Computed values

r²SCAN gives Fe₃Al (triiron aluminide) in P4/mmm a density of states within about 0.4 eV of the Fermi level of 0.521 states/eV per atom, a spin polarisation near the Fermi level of -33.78 % and a largest spin moment on one atom of 2.756 μB. Measurements on Fe3Al (D03, Fm-3m) find an ordered moment of 1.46 μB (for Fe, 298 K, A site, neutron diffraction).
HSE06 gives Ni₅Co₃Cu₃ in Cm a density of states within about 0.4 eV of the Fermi level of 0.274 states/eV per atom, a spin polarisation near the Fermi level of -23.62 % and a largest spin moment on one atom of 2.209 μB.
HSE06 gives a neutral Sc vacancy defect in ScPt₃Ga₃ in R-3 (calculated in a cell of 28 atoms) a density of states within about 0.4 eV of the Fermi level of 0.223 states/eV per atom.
PBEsol gives FeCo₄Pd₅ in Pmmm a density of states within about 0.4 eV of the Fermi level of 1.138 states/eV per atom, a spin polarisation near the Fermi level of -70.93 % and a largest spin moment on one atom of 2.936 μB.
rVV10 gives a neutral Cu interstitial in NbWS₂Se₂ in Cm (calculated in a cell of 24 atoms) a density of states within about 0.4 eV of the Fermi level of 0.402 states/eV per atom.
r²SCAN gives neutral antisite Fe on the Ni sublattice in MnFe₂Ni in P3m1 (calculated in a cell of 36 atoms) (remark: doubtful: the cells may differ in a second way, such as a distortion that only some of them made, so their differences needn't come from the stated change) a density of states within about 0.4 eV of the Fermi level of 0.829 states/eV per atom and a spin polarisation near the Fermi level of -61.20 %.
PBEsol gives Nb substituting for Hf in HfCu2 in I4/mmm (1 in 9) a density of states within about 0.4 eV of the Fermi level of 0.466 states/eV per atom.
r²SCAN gives a substitutional Pd impurity at the Nb site in hexagonal niobium diboride (1/8 substitution) a density of states within about 0.4 eV of the Fermi level of 0.290 states/eV per atom.
HSE06 predicts that FeCo₄Ni₃B₄ in Amm2 (remark: doubtful: the cells may be in different spin or electronic states, so their differences needn't come from the stated change) has a density of states within about 0.4 eV of the Fermi level of 0.252 states/eV per atom and a spin polarisation near the Fermi level of -27.30 %.
OFR2 gives Sn₅Ge₇ in Cm a density of states within about 0.4 eV of the Fermi level of 0.079 states/eV per atom.
r²SCAN predicts that Ta₄CdRh₁₁ in Amm2 (near pair) has a density of states within about 0.4 eV of the Fermi level of 0.528 states/eV per atom.
TASK gives a neutral Ni vacancy defect in Zr₄NiCu in I422 (calculated in a cell of 24 atoms) a density of states within about 0.4 eV of the Fermi level of 0.999 states/eV per atom.
v2-sregTM predicts that MnB₄ (manganese tetraboride) in Pnnm has a density of states within about 0.4 eV of the Fermi level of 0.156 states/eV per atom, a spin polarisation near the Fermi level of -16.65 % and a largest spin moment on one atom of 0.631 μB.
BEEF-vdW predicts that a substitutional Al impurity at the B site in Ca₂IrB in R3m (1/13 substitution) has a density of states within about 0.4 eV of the Fermi level of 0.586 states/eV per atom.
r2SCAN+rVV10 predicts that LaYRu₂Pb₂Si₂ in P-1 has a density of states within about 0.4 eV of the Fermi level of 0.392 states/eV per atom and an energy of mixing from LaRuPbSi and YRuPbSi in the P21/m structure of 8.141 meV/atom.
PBEsol predicts that ordered Sr₀.₇₅Ca₀.₂₅FeO₃ in P4/mmm has a density of states within about 0.4 eV of the Fermi level of 0.244 states/eV per atom, a spin polarisation near the Fermi level of -35.33 % and a largest spin moment on one atom of 2.674 μB.